DFT results

LAK gives H interstitial in an amorphous HfO2 stack sandwiched between TiN(001) electrodes, with 5.2 more O atoms per nm² (2.4 Å from the electrode's outer plane at interface 1, 8.6×10¹³ per cm²) (remark: one site in one model; only its sign was checked against measurements) a ΔΦe, positive for increasing effective work function of -0.08 eV.
DFT (PBEsol) predicts that interstitial Cl in a stack of orthorhombic Hf0.5Zr0.5O2 between TiN(111) electrodes with 5.6 more O per nm² (1.5 Å from the electrode's outer plane at interface 1, 6.3×10¹³ per cm²) (remark: one site in one model; the defect moves or rebonds away from this site; the oxide holds a little charge at the Fermi level; only its sign was checked against measurements) has a ΔΦe, positive for increasing effective work function of -0.04 eV.